First-principles data

The band of the N-C stretch of CH2 bonded to C and N (mixed with the N-C stretch of CH3 bonded to N; the higher in wavenumber of 2 such; 2 modes per cell) at the reacting site after the step Hf(NEtMe)4 → Hf(NEtMe)3* + NEtMe* on clean (100) face of silicon with p(2×2)-ordered buckled dimers (1.2 nm² cell) was studied in r2SCAN+rVV10 (remark: not checked against measurements; this method's intensities are noisy on Si and Ge, and weak ones by twofold or more; the product may have lower forms), where its IR intensity per cell from the dynamic dipole normal to the surface equals 24 km/mol.
Within rev-vdW-DF2, the band of the skeletal bend at Hf bonded to three Cl and two O (mixed with the torsion of OH bonded to Si; Hf-O stretch of OH bonded to two Hf; one mode per cell) at the reacting site after the step Hf-O-H* + HfCl4 → Hf-O-HfCl3* + HCl (earlier: HfCl4 binds at O-H and loses Cl as HCl, then H2O replaces the grafted group's Cl with OH, releasing HCl (three times)) on α-cristobalite SiO2(101) with 4.9 single silanols per nm² (1.6 nm² cell) (remark: not checked against measurements; the product may have lower forms) is found to have an IR intensity per cell from the dynamic dipole normal to the surface of 0.8 km/mol.